When Ta migration by the interstitial mechanism in CaF2 (Fm-3m) (path: the lowest for long-range travel, charge +2) is calculated with r2SCAN meta-GGA (remark: the supercell may bias an open shell's anisotropy; a doubtful electronic state; it may have changed its form; not checked against measurements), the migration barrier at +2% biaxial strain in the (001) plane in the most favourable orientation is 2.695 eV.